Simulation summary

two-atom system of uncharged Cd and Bi in free space, lowest state identified, negative values mean the bismuth end is negative | scalar-relativistic r2SCAN | dipole at 0.4 Å internuclear separation: 0.99 D | dipole at 0.45 Å internuclear separation: 3.52 D | dipole at 0.5 Å internuclear separation: 3.09 D | dipole at 0.6 Å internuclear separation: 1.97 D | dipole at 0.7 Å internuclear separation: 0.73 D | dipole at 0.8 Å internuclear separation: -0.02 D
one palladium atom on an unsupported 1T-phase HfS₂ monolayer with one sulfur vacancy on the upper side | rev-vdW-DF2 on r2SCAN+rVV10 geometries (remark: the same calculation in r2SCAN+rVV10 missed its lab check) | adsorption energy at the most stable site, relative to the isolated atom (positive = bound): 4.79 eV | ΔETS for atom permeation, referenced to the gas-phase atom: -2.34 eV | energy at the global minimum site vs. adatom on the pristine sheet: -1.38 eV | transition-state energy for passing through the sheet, relative to an adatom on the pristine sheet: 1.07 eV
reaction Rh(acac)(CO)2* → Rh(acac)(CO)* + CO* on Rh(111) precovered with 3.8 NH per nm², 1.57 nm² cell, acac: acetylacetonate | RPBE//rev-vdW-DF2 | activation energy (Ea) relative to the adsorbed reactant state: 0.37 eV | apparent activation energy relative to the gas-phase reactant: 0.13 eV | ΔETS relative to the clean surface (gas-phase reference for both): 0.57 eV
gas-phase reaction CH3N(CH3)CH2CH2NCH2 → CH3N(CH3)CH2CH2 + CH2N | ωB97M-V//PBE0-D3(BJ) (remark: not checked against measurements) | enthalpy change for the reaction at 298 K: 303.1 kJ/mol
Mo [Im-3m, no. 229], Si in solid solution | r2SCAN (remark: this method missed its lab check on differences between solutes) | equilibrium vacancy-mechanism diffusion activation energy Q, measured from its lowest-energy site: 4.32 eV
gaseous InCl(NMe3), name: chloro(trimethylamine)indium | binary-encounter-Bethe (BEB) theory on Hartree-Fock orbitals with an ωB97M-V threshold (remark: not checked against measurements) | electron-impact ionization rate constant (Maxwellian EEDF, Te = 2 eV): 7.4e-16 m³/s | electron-impact ionization rate constant (Maxwellian EEDF, Te = 3 eV): 4.8e-15 m³/s | electron-impact ionization rate constant (Maxwellian EEDF, Te = 5 eV): 2.7e-14 m³/s | electron-impact ionization rate constant (Maxwellian EEDF, Te = 10 eV): 1.3e-13 m³/s
tetragonal (P42/nmc) ZrO₂:Lu with Lu at a cation-site fraction of 6.25% and compensating V_O at an O-site fraction of 1.56%, lattice-matched to the polar phase's (111) plane under +2% biaxial strain, own minimum-energy orientation, cation disorder from a single Zr₃₀Lu₂O₆₃ SQS | r2SCAN+rVV10 (remark: the tetragonal cell is distorted, and is tetragonal only on average) | ⟨Z*⟩ of Lu: 3.95 e | ⟨Z*⟩ of Zr: 5.35 e | ⟨Z*⟩ of O: -2.67 e
intermediate complex in the ligand exchange CuCl + AlH(CH₃)₂ → CuH + Al(CH₃)₂Cl in the gas phase, singlet, both breaking and forming bonds present | ωB97X-D3(BJ) | length of the Cu–Cl bond that is cleaved in the reaction: 2.24 Å | MBO(Cu–Cl) for the bond broken during the reaction: 0.55 | length of the Al–H bond that is cleaved in the reaction: 1.86 Å | MBO(Al–H) for the bond broken during the reaction: 0.43 | copper–hydrogen distance for the bond that the reaction forms: 1.60 Å | MBO(Cu–H) for the bond formed during the reaction: 0.56
wurtzite GaN with 16.7% Gd on the cation sublattice, (0001) epitaxial film, -3% biaxial strain, alloy modeled by one Ga₄₀Gd₈N₄₈ SQS | r2SCAN+rVV10 | mass density ρ: 6.868 g/cm³ | effective polar phonon frequency normal to the c axis: 530 1/cm | effective polar phonon frequency for E ∥ c: 500 1/cm
gaseous IrOF4, name: tetrafluorooxoiridium | ωB97X-D3(BJ) | lowest Hirshfeld spin population (Nα − Nβ) on one F atom: -0.01 | maximum Hirshfeld net spin (α − β) at any one fluorine centre: 0.07
OH-terminated m-HfO₂(-111) (terminal OH: 2.3 nm⁻², bridging OH: 2.3 nm⁻²), O atom (in ClHHfO; bonded to H and Hf, and to Hf of the surface) of the adsorbed product of the step (O)2HfCl2* + H2O → (O)2HfCl(OH)* + HCl (earlier: HfCl4 binds at O-H and loses Cl as HCl, then the grafted group loses Cl as HCl to another O-H), at a coverage of 0.76/nm² | PBEsol ΔSCF on r2SCAN+rVV10 geometries (remark: not checked against measurements; the product may have lower forms) | O 1s binding energy shift relative to O bonded to 2 H in gas-phase H₂O: -2.51 eV
interstitial hydrogen near the Al₂O₃/Si(001) heterointerface, 0.2 Å into the Si from interface 2, the lower (001) face of Si against Al2O3, bonded to 1 O at charge +1, bonded to 1 Si at charge -1 | TASK (remark: one site in one model; shallow levels aren't counted) | stable charge state at the Si VBM: 1 e | stable charge state at the Si CBM: -1 e
gaseous Mg(allyl)2, name: bis(allyl)magnesium | ωB97M-V//ωB97X-D3(BJ) | energy of the relaxed cation relative to the cation at the neutral geometry: -0.48 eV
H₃PO₄-promoted Si–O bond cleavage by water in the gallium silicate cluster Si(OH)₃-OGa(OH)₂(H₂O) in aqueous solution, explicit solvation by 3 further H2O, 1 mol dm⁻³ etchant, by an associative mechanism | ωB97M-V/C-PCM//B3LYP-D4 (remark: this method missed its lab check; the metal has fewer neighbors than in many solids, so may react far more easily than its film; the metal may hold too few waters; forms with a further bridge, which can be much lower, were left out) | Gibbs free energy of activation ΔG‡ at 25 °C for the greatest climb from the reactants or any previously reached minimum: 76.5 kJ/mol | log10(k_Eyring/s⁻¹) per bond at 25 °C with 1 mol/L etchant: -0.6
initially bare bixbyite-type In₂O₃(111) after O → 2 Cl exchange at 3.4 O sites per nm², reaction O(surface) + Cl2(g) → 2 Cl(surface) + 1/2 O2(g), surface unit cell of 1.78 nm² | RPBE//r2SCAN+rVV10 (remark: not checked against measurements; a rebuilt layer, which a real surface needn't reach) | average ΔE of reaction over the coverage range from zero to the present coverage: -0.81 eV
gas-phase ion-pair formation e⁻ + NbCl4(NHMe) → NbCl3(NHMe)⁺ + Cl⁻ + e⁻ | r2SCAN-D4//ωB97X-D3(BJ) (remark: not checked against measurements) | thermochemical onset at 0 K: 6.67 eV
Mo-doped SnO₂ (P42/mnm, 4.17% of Sn sites substituted, 1.1×10²¹ cm⁻³), neutral dopants on a regular lattice, r2SCAN cell of the dopant-free crystal, SOC off | HSE06 on r2SCAN geometries (remark: not checked against measurements) | mean energy of the lowest minority-spin Mo d level in the conduction band (above the valence band edge): 5.13 eV | bottom of the lowest minority-spin Mo d level in the conduction band (above the valence band edge): 4.86 eV | top of the lowest minority-spin Mo d level in the conduction band (above the valence band edge): 5.34 eV | filling of the lowest minority-spin Mo d level in the conduction band: 0.0 % | share on Mo of the lowest minority-spin Mo d level in the conduction band: 65 %
Mo substituting for Si at the (114)[1-10] symmetric tilt grain boundary in C11b MoSi2, substituting for Si 0.2 Å from the boundary plane, one antisite atom per 0.81 nm² | r2SCAN (remark: not checked against measurements) | bulk-to-segregation-site energy difference for the solute, substitutional in bulk MoSi₂ as reference (negative = exothermic segregation): -3.17 eV
O-site N dopant in amorphous InGaZnO (In/Ga/Zn = 2/3/1), mean over sites, EF = Ec, versus ½N₂ and ½O₂ | HSE06 (relaxed in HSE06) (remark: a learned potential made the glass; not checked against measurements, and a related check on crystals missed) | formation energy in charge state +1: 5.66 eV | formation energy in charge state 0: 4.74 eV | formation energy in charge state -1: 3.52 eV
gaseous Zr(SiH3)Cl2, name: dichloro(silyl)zirconium | ωB97M-V//ωB97X-D3(BJ) (remark: not checked against measurements) | adiabatic ionization energy (AIE) including structural rearrangement of the cation: 7.07 eV
amorphous In-Ga-Zn oxide (In:Ga:Zn = 1:2:1), Ga atom (bonded to 4 O; to 5 O without the defect; 2.62 Å from the defect) at an O vacancy (charge 0; the missing O was bonded to 3 Ga; nearest metals Ga at 1.5 Å, Ga at 1.7 Å, Ga at 2.6 Å, Ga at 3.4 Å and Zn at 3.4 Å) | HSE06 on r2SCAN geometries (remark: such values missed their lab check; a learned potential made the glass) | ⁷¹Ga C_Q: -14.4 MHz
electron-impact dissociative attachment of C₂F₆ gas forming C₂F₅ and F⁻, parent molecule: hexafluoroethane | ωB97M-V//ωB97X-D3(BJ) (remark: not checked against measurements) | thermochemical onset at 0 K: 2.04 eV
amorphous InGaZnO₄ quenched at 270 K/ps, O atom (of those within 4 Å) whose 1s level changes most at an O vacancy (charge 0) | HSE06 ΔSCF on r2SCAN geometries (remark: not checked against measurements; a learned potential made the glass; some sites may ionize in a larger cell; some sites aren't minima in HSE06; some sites include a lasting rearrangement of the glass) | avg. ΔBE(O 1s) (32 sites, vs. mean O BE of the defect-free film): -0.08 eV | O 1s core-level binding energy shift relative to the O average in the defect-free film (minimum over 32 sites): -1.06 eV | O 1s BE shift vs. the defect-free film's O mean (highest of 32 sites): 0.70 eV | O 1s XPS BE shift variability between sites (1 SD, n = 32): 0.47 eV | O 1s core-level binding energy shift relative to the O average in the defect-free film, averaged over the 3 sites bonded to 2 Ga and 1 Zn: 0.17 eV | average O 1s binding energy shift of the 3 O atoms coordinated by 2 In, 1 Ga and 1 Zn, with respect to the O average in the defect-free film: -0.15 eV
beta-Si₃N₄, Hᵢ, q = -1, w/o free-carrier scattering, directional avg. | PBEsol (partly with r2SCAN force constants) + T-matrix and Boltzmann transport (remark: the same calculation in r2SCAN missed its lab check on dopants that give free carriers; the defect's scattering is probably a little low; this method makes the pure crystal's conductivity far too high; a defect's relative effect may be much too large) | critical defect concentration for a 10% drop in κL at 300 K: 2e+19 per cm³ | critical defect concentration for a 50% drop in κL at 300 K: 2.9e+20 per cm³
surface formed when 6.8 Cl atoms per nm² are added to clean Si(100) with p(2×2) dimer buckling, recoil ejection of Cl from the surface, outermost Cl atom with 1 Cl-Si bond to the surface, recoil along the outward surface normal, 1.18 nm² cell, 0 K | r2SCAN molecular dynamics (remark: not checked against measurements) | estimated residual outward kinetic energy of Cl after escape, for a recoil energy of 5.109 eV: 0.16 eV | estimated residual outward kinetic energy of Cl after escape, for a recoil energy of 5.991 eV: 1.26 eV
Al2 Cu1 [I4/mcm, no. 140], V_Cu–V_Al complex | r2SCAN (remark: this method missed its lab check on diffusion in compounds) | effective formation energy at 300 °C and exact stoichiometry: 2.00 eV
non-crystalline In–Ga–Zn oxide with [In]:[Ga]:[Zn] = 1:3:2, O atom (bonded to 1 In, 1 Ga and 1 Zn at 1.86 to 2.07 Å), no defects, quench #3 | r2SCAN with semicore states (remark: such values missed their lab check; a learned potential made the glass) | electric quadrupole coupling constant C_Q of the O-17 nucleus: 5.97 MHz
elementary step Ta(CH₃)₃Cl₂* + * → Ta(CH₂)(CH₃)₂Cl₂* + H* on TaSi₂(10-12) with Si termination | harmonic transition-state theory on r2SCAN+rVV10//rev-vdW-DF2 (remark: the same calculation in rev-vdW-DF2 missed its lab check on barriers; the barrier may be too low, as DFT didn't follow the whole path) | log10 k_fwd (s⁻¹) at 200 °C: 8.3 | log10 k_fwd (s⁻¹) at 300 °C: 9.2 | log10 k_fwd (s⁻¹) at 400 °C: 9.8 | log10 kb (s⁻¹ per site, unit coverages) at 300 °C: 0.5 | reactive sticking coefficient at 300 °C (log10): -2.0
NiAl(110)/wz-AlN(0001)/NiAl(110) stack in short circuit, monodomain ferroelectric 8 cation layers thick, CsCl-type NiAl constrained to its in-plane lattice, abrupt interfaces | r2SCAN+rVV10 (remark: this method missed its lab check; the electrode is strained by up to 6.0%; includes any change in the interface's bonding) | switching-induced shift of the electron injection barrier (P away from minus toward the electrode): -0.48 eV | change in electron Schottky barrier height on polarization reversal, scaled to a thick film (P away from minus toward the electrode): -0.47 eV | effective screening length λ_eff: -0.015 Å
transition state of the gas-phase reaction Si(CH3)3(N(CH3)2) + Si(O)(OSiH3)3 → Si(CH2)(CH3)2(N(CH3)2) + Si(OH)(OSiH3)3, doublet path; second reactant: a molecular model of a non-bridging oxygen, which is an Si-O radical; surface modeled: silica | ωB97X-D3(BJ) | imaginary-mode wavenumber (magnitude): 388 1/cm | Hirshfeld charge of the first reactant fragment: 0.17 e | net spin population on the first reactant fragment: 0.32
W(110) (clean surface), reaction [S]* + ZrCl4 → Cl* + [S]ZrCl3* at a full inhibitor layer of butanethiol (bound by BuSH → C4H9* + S* + ½ H2; 2.7 per nm²), 1.48 nm² surface unit cell | rev-vdW-DF2//r2SCAN+rVV10 (remark: not checked against measurements) | adsorbed-product state energy with respect to the isolated reactants: -0.61 eV | ΔEr for non-interacting reactants going to non-interacting products: 3.99 eV
Ta [Im-3m, no. 229], freestanding 1.16 nm thick membrane with (100) surface orientation, made, thickness 7 ML, temperature 300 K, current direction [001] | r2SCAN (remark: not checked against measurements) | ballistic-limit G/W (chemical potential shift Δμ = -0.2 eV): 18.0 G₀/nm | ballistic-limit G/W (chemical potential shift Δμ = -0.1 eV): 16.9 G₀/nm | ballistic-limit G/W (chemical potential shift Δμ = +0.1 eV): 13.0 G₀/nm | ballistic-limit G/W (chemical potential shift Δμ = +0.2 eV): 12.2 G₀/nm